amorphous InGaZnO4 of low density (5.24 g/cm³), Ga atom (with a share of the trapped electrons; neighbours O at 1.90, 1.91 and 2.06 Å; nearest metal Zn at 2.42 Å; 3.3 Å from the defect) at interstitial H (charge -1; as a hydroxyl; nearest metals Ga at 2.5 Å, Ga at 2.7 Å, In at 2.7 Å, Ga at 3.3 Å and Zn at 3.3 Å); HSE06 on r2SCAN geometries (remark: such values missed their lab check; a learned potential made the glass; metals trap two of the electrons, and in HSE06 such forms are almost never as stable as charge +1; includes a lasting rearrangement of the glass); ⁷¹Ga C_Q -36.4 MHz; electric-field-gradient (EFG) asymmetry η 0.51